Calculated properties

## aqueous-phase conversion of [SbCl(OH)5]⁻ to [SbOCl(OH)4]²⁻ with release of H⁺
PBE0-D3(BJ)/SMD//B3LYP-D4 with no outer waters and a literature proton hydration energy results
remark: the same calculation in ωB97M-V/SMD missed its lab check; the method's mean absolute error on like measurements is 4.1 log units
acid ionization constant (pK_a) at 25 °C: 22.0

## reaction [Ni(C6H6O7)(H2O)3](aq) ⇌ [Ni(C6H5O7)(H2O)3]⁻(aq) + H⁺(aq), ligand, in any protonation state: citrate
ωB97M-V/C-PCM//B3LYP-D4 with no outer waters and a literature proton hydration energy results
remark: the same calculation in ωB97M-V/SMD missed its lab check
acid ionization constant (pK_a) at 25 °C: 3.5

## acid dissociation [Zn(C3H4N2)(H2O)5]²⁺ ⇌ [Zn(C3H4N2)(OH)(H2O)3]⁺ + H2O + H⁺ in water, ligand, in any protonation state: pyrazole
LC-ωPBE-D3(BJ)/SMD//B3LYP-D4 with no outer waters and a literature proton hydration energy results
remark: the same calculation in ωB97M-V/SMD missed its lab check; the method's mean absolute error on like measurements is 4.1 log units
acid ionization constant (pK_a) at 25 °C: 8.4

## the aqueous equilibrium C5H9NO2 ⇌ C5H8NO2⁻ + H⁺, ligand, in any protonation state: L-prolinate
ωB97M-V/C-PCM//B3LYP-D4 with no outer waters and a literature proton hydration energy results
remark: the same calculation in ωB97M-V/SMD missed its lab check
acid ionization constant (pK_a) at 25 °C: 12.5

## aqueous-phase reaction C4H7NO4 = C4H6NO4⁻ + H⁺, ligand, in any protonation state: L-aspartate
r2SCAN-D4/SMD//B3LYP-D4 with 12 explicit outer waters results
remark: the method's mean absolute error on like measurements is 2.0 log units
acid ionization constant (pK_a) at 25 °C: 2.5

## acid dissociation [Al(OH)(H2O)5]²⁺ ⇌ [Al(OH)2(H2O)3]⁺ + H2O + H⁺ in water
ωB97M-V/SMD//B3LYP-D4 with 12 explicit outer waters plus a DLPNO-CCSD(T) correction found without them results
remark: the same calculation in ωB97M-V/SMD missed its lab check; the method's mean absolute error on like measurements is 1.9 log units
acid ionization constant (pK_a) at 25 °C: 7.0

## deprotonation of [Ru(C2H3N3)(H2O)5]²⁺ in water to give [Ru(C2H2N3)(H2O)5]⁺ and H⁺, ligand, in any protonation state: 1,2,4-triazole
PBE0-D3(BJ)/SMD//B3LYP-D4 with 12 explicit outer waters results
remark: the same calculation in ωB97M-V/SMD missed its lab check; the method's mean absolute error on like measurements is 2.2 log units
acid ionization constant (pK_a) at 25 °C: 3.7

## dissociation of [Zr(OH)3(H2O)3]⁺ into [Zr(OH)4(H2O)2] and H⁺ in aqueous solution
ωB97M-V/C-PCM//B3LYP-D4 with no outer waters and a literature proton hydration energy results
remark: the same calculation in ωB97M-V/SMD missed its lab check
acid ionization constant (pK_a) at 25 °C: 0.2

## aqueous-phase reaction H2O2 = HO2⁻ + H⁺, ligand, in any protonation state: peroxide
ωB97M-V/SMD//B3LYP-D4 with 12 explicit outer waters plus a DLPNO-CCSD(T) correction found without them results
remark: the method's mean absolute error on like measurements is 1.0 log units
acid ionization constant (pK_a) at 25 °C: 10.7

## aqueous-phase conversion of [SbF2(OH)2]⁻ to [SbF2(OH)3]²⁻ that consumes H2O and liberates H⁺
ωB97M-V/SMD//B3LYP-D4 with 12 explicit outer waters plus a DLPNO-CCSD(T) correction found without them results
remark: the same calculation in ωB97M-V/SMD missed its lab check; the method's mean absolute error on like measurements is 1.9 log units; a species often fell apart among outer waters
acid ionization constant (pK_a) at 25 °C: 13.9

## aqueous-phase reaction C6H9N3O2 = C6H8N3O2⁻ + H⁺, ligand, in any protonation state: L-histidinate
ωB97M-V/SMD//B3LYP-D4 with 12 explicit outer waters plus a DLPNO-CCSD(T) correction found without them results
remark: the method's mean absolute error on like measurements is 1.0 log units
acid ionization constant (pK_a) at 25 °C: 10.5

## dissociation of protonated C3H7NO2 in water (C3H8NO2⁺ ⇌ C3H7NO2 + H⁺), ligand, in any protonation state: β-alaninate
PBE0-D3(BJ)/SMD//B3LYP-D4 with 12 explicit outer waters results
remark: the method's mean absolute error on like measurements is 1.6 log units
acid ionization constant (pK_a) at 25 °C: 1.0

## the aqueous equilibrium [Ru(HO2)(H2O)5]²⁺ ⇌ [Ru(HO2)(OH)(H2O)4]⁺ + H⁺, ligand, in any protonation state: peroxide
LC-ωPBE-D3(BJ)/SMD//B3LYP-D4 with no outer waters and a literature proton hydration energy results
remark: the same calculation in ωB97M-V/SMD missed its lab check; the method's mean absolute error on like measurements is 4.1 log units
acid ionization constant (pK_a) at 25 °C: 2.4

## deprotonation of [Al(NO3)(H2O)5]²⁺ in water to give [Al(NO3)(OH)(H2O)4]⁺ and H⁺, ligand, in any protonation state: nitrate
DLPNO-CCSD(T)/CBS//B3LYP-D4 plus ωB97M-V/SMD solvation with no outer waters and a literature proton hydration energy results
remark: the same calculation in ωB97M-V/SMD missed its lab check; the method's mean absolute error on like measurements is 4.4 log units
acid ionization constant (pK_a) at 25 °C: 0.1

## deprotonation of [Al(C5H7O2)(H2O)4]²⁺ in water to give [Al(C5H7O2)(OH)(H2O)3]⁺ and H⁺, ligand, in any protonation state: acetylacetonate
PBE0-D3(BJ)/SMD//B3LYP-D4 with no outer waters and a literature proton hydration energy results
remark: the same calculation in ωB97M-V/SMD missed its lab check; the method's mean absolute error on like measurements is 4.1 log units
acid ionization constant (pK_a) at 25 °C: 2.7

## deprotonation of [Ni(C2H7NO)(H2O)4]²⁺ in water to give [Ni(C2H6NO)(H2O)4]⁺ and H⁺, ligand, in any protonation state: ethanolamine
LC-ωPBE-D3(BJ)/SMD//B3LYP-D4 with no outer waters and a literature proton hydration energy results
remark: the same calculation in ωB97M-V/SMD missed its lab check; the method's mean absolute error on like measurements is 4.1 log units
acid ionization constant (pK_a) at 25 °C: 12.6